Task: estimate the r2SCAN result for ordered Ir3Te7.5Se0.5 in P1 (middle pair).
Answer: near-Fermi-level density of states (DOS, window half-width ≈ 0.4 eV) 0.317 states/eV per atom and energy change ΔE on forming the pair from isolated defects -0.262 eV

Task: estimate the PBEsol result for Hf1 Ir2 Sc1 in Cmmm.
Answer: near-Fermi-level density of states (DOS, window half-width ≈ 0.4 eV) 0.534 states/eV per atom

Task: estimate the MS1 result for a neutral H interstitial in Sr2Au3Al4Sb in P-4m2 (30-atom cell).
Answer: near-Fermi-level density of states (DOS, window half-width ≈ 0.4 eV) 0.378 states/eV per atom

Task: estimate the LDA result for the Ga_Ge defect (site 2 of 9) in ordered Sn0.125Ge0.5625Si0.3125 in Cm (1 in 27).
Answer: near-Fermi-level density of states (DOS, window half-width ≈ 0.4 eV) 0.079 states/eV per atom

Q: What does HSE06 give for the Sb_Rh (q = 0) defect (site 2 of 3) in Rh4 Sb1 Sn3 Sr2 in P-4m2 (30-atom cell)?
A: The near-Fermi-level density of states (DOS, window half-width ≈ 0.4 eV) is 0.406 states/eV per atom.

Q: What does LDA give for Al3NiTe4Br4 in P1?
A: The near-Fermi-level density of states (DOS, window half-width ≈ 0.4 eV) is 0.269 states/eV per atom, the degree of spin polarisation around EF is -4.55 % and the max. atomic spin moment ms is 0.507 μB.

Q: What does r²SCAN+SOC give for the Hg_Au defect (next to 2 Au and 4 Pt) in Au5 Ba2 Pt5 in Pmmm (10% Hg)?
A: The near-Fermi-level density of states (DOS, window half-width ≈ 0.4 eV) is 0.428 states/eV per atom.

Q: What does r²SCAN+rVV10 give for the In_Mo defect (next to 6 Se) in Mo3 Nb1 Se4 Te4 in P3m1 (1 in 9)?
A: The near-Fermi-level density of states (DOS, window half-width ≈ 0.4 eV) is 0.473 states/eV per atom.

Q: What does LDA give for Al7 Co5 Cu2 in P4/mmm?
A: The near-Fermi-level density of states (DOS, window half-width ≈ 0.4 eV) is 0.408 states/eV per atom.

Task: estimate the PBEsol result for the Sb_Pd (q = 0) defect (4-fold site) in Ca2 Pd3 Sb4 Ti1 in P-4m2 (30-atom cell).
Answer: near-Fermi-level density of states (DOS, window half-width ≈ 0.4 eV) 0.486 states/eV per atom, total spin magnetic moment of the cell 0.000 μB and max. atomic spin moment ms 0.000 μB

Task: estimate the PBEsol result for the O_i (q = 0) defect in Al4 Cu1 in I4/mmm (25-atom cell) (remark: doubtful: the k-mesh, or the interpolation on it, may be too coarse).
Answer: near-Fermi-level density of states (DOS, window half-width ≈ 0.4 eV) 0.318 states/eV per atom

Task: estimate the SCAN+rVV10 result for the V_C (q = 0) defect in Al2 C1 in P63/mmc (54-atom cell).
Answer: near-Fermi-level density of states (DOS, window half-width ≈ 0.4 eV) 0.152 states/eV per atom

Q: What does PBEsol give for a neutral Se vacancy (site 7 of 7) in a sheet of Hf2Ti2Se7Te (36-atom cell)?
A: The near-Fermi-level density of states (DOS, window half-width ≈ 0.4 eV) is 0.388 states/eV per atom.

Task: estimate the HSE06 result for Hf substituting for Ta (8-fold site) in Ta4Al3 in P6/mmm (1 in 16).
Answer: near-Fermi-level density of states (DOS, window half-width ≈ 0.4 eV) 0.556 states/eV per atom

Task: estimate the OFR2 result for the V_Al (q = 0) defect (next to 4 Al, 4 Ir and 4 Pt) in Al3 Ir1 Pt2 in I4/mmm (24-atom cell) (remark: doubtful).
Answer: near-Fermi-level density of states (DOS, window half-width ≈ 0.4 eV) 0.228 states/eV per atom

Task: estimate the r2SCAN result for ordered Sr0.75Ca0.25Al2 in Cm.
Answer: near-Fermi-level density of states (DOS, window half-width ≈ 0.4 eV) 0.462 states/eV per atom